First-principles data

Task: estimate the HSE06 + spin-orbit coupling result for electrons in WMo2Se4S2 (P3m1).
Answer: maximum PF/τ at 300 K 6.3 ×10¹⁰ W/(m K² s), maximum PF/τ at 600 K 18 ×10¹⁰ W/(m K² s) and maximum PF/τ at 900 K 31 ×10¹⁰ W/(m K² s)

Q: What does r²SCAN+rVV10 give for Cd3Te2Se (No. 9)?
A: The rms atomic displacement of cadmium per Cartesian direction at 298 K is 0.154 Å, the rms atomic displacement of tellurium per Cartesian direction at 298 K is 0.134 Å and the rms atomic displacement of selenium per Cartesian direction at 298 K is 0.131 Å.